r2SCAN+SOC run on PdAuAgIn (I4̄m2), -3.6% biaxial strain parallel to (100), zero out-of-plane strain finished: computed E_gap = 0.0 eV
MACE-MPA-0 (machine-learned potential) run on TiGeAs (P4/nmm) finished: incompressibility = 126 GPa
HSE06 run on Zn₈S₆TeSe (Pm) finished: enthalpy of formation = -0.9 eV per atom
r2SCAN run on B₂AsSb (R3m), +2.4% biaxial strain parallel to (0001), zero out-of-plane strain finished: elastic strain energy = 16.76 meV/atom, average in-plane stress (tensile positive) = 6.686 GPa
PBEsol run on Y₂Ni₂Ga (Immm), biaxial ε∥ = -1.5%, (001) plane (remark: without LO-TO splitting) finished: ω_max(Γ) = 238 cm^-1
WC run on Ca₂Y₄SO₇ (R3m) (remark: doubtful) finished: hole conductivity effective mass (directional harmonic mean) = 1.442 mₑ
MACE-MPA-0 (machine-learned potential) run on Ti2NiAu (P4mm), -2.4% biaxial strain in the (100) plane finished: frequency of the lowest Γ-point optical mode (negative values denote imaginary frequencies) = 114.5 cm^-1
PET-OMat-S (machine-learned potential) run on Hf5TiFe4Ni2 (I4/mmm) finished: cell volume per atom = 15 Å3/atom